- interstitial O at the coincidence interface of Pnma NiSi(010) with two sheets of graphene, one solute atom per 1.13 nm², matched at 4:21 surface cells, rotated by 12.6°, graphene strained by 2.4% and 1%: r2SCAN+rVV10 (remark: not checked against measurements; an idealized interface, with no sites tried inside the graphene) segregation energy from its most stable form, which pushes one Ni off its site into an interstice, in bulk NiSi (negative if bound) (most stable site) -3.52 eV